Computed values

* SnIn2ZnSb4 (space group I-42m, tetragonal): r2SCAN+rVV10 shear modulus 24 GPa, Young's modulus 63 GPa
* AuNa2As (space group Cmcm, orthorhombic): r2SCAN+rVV10 shear modulus 19 GPa, Young's modulus 49 GPa
* Al17BeFe9 (space group I4mm, tetragonal): DFT (r2SCAN) shear modulus 106 GPa, Young's modulus 248 GPa
* CrAl3O6 (space group R-3, rhombohedral): r2SCAN+U shear modulus 152 GPa, Young's modulus 379 GPa
* BeB2O4 (space group R-3): DFT-PBEsol shear modulus 161 GPa, Young's modulus 400 GPa
* Fr2SbH (space group Pnma, orthorhombic): r2SCAN+rVV10 shear modulus 4 GPa, Young's modulus 11 GPa
* calomel (HgCl): DFT (r2SCAN) shear modulus 6.9 GPa, Young's modulus 18.6 GPa; vs observed: shear modulus = 6.87 GPa (tetragonal, single crystal, 298 K, isotropic Hill average from single-crystal elastic constants, ultrasonic pulse)
* SnMn3Nb12 (space group Fm-3, cubic): DFT (r2SCAN) shear modulus 87 GPa, Young's modulus 221 GPa
* Cr11VTa4Ti2 (space group P3m1, trigonal): DFT (r2SCAN) shear modulus 93 GPa, Young's modulus 247 GPa
* Ni4PbTl3O14 (space group R-3m, rhombohedral): DFT (r2SCAN) shear modulus 52 GPa, Young's modulus 143 GPa
* Co3Te4 (space group Fd-3m, cubic): DFT (r2SCAN) shear modulus 38 GPa, Young's modulus 95 GPa
* Ti3LaBa2H3O6 (space group P63/mmc, hexagonal): DFT (r2SCAN) shear modulus 65 GPa, Young's modulus 166 GPa
* CdAlSbSe (space group Cc): r2SCAN+rVV10 shear modulus 22 GPa, Young's modulus 58 GPa
* NbO2F (space group Imma, orthorhombic): DFT (r2SCAN) shear modulus 81 GPa, Young's modulus 211 GPa
* FeMnGe (space group P-3m1, trigonal): DFT (r2SCAN) shear modulus 56 GPa, Young's modulus 142 GPa
* Ge (space group I-42d, tetragonal): DFT (r2SCAN) shear modulus 62 GPa, Young's modulus 145 GPa; vs observed: Ge (Fd-3m): shear modulus = 53 GPa, Young's modulus = 128 GPa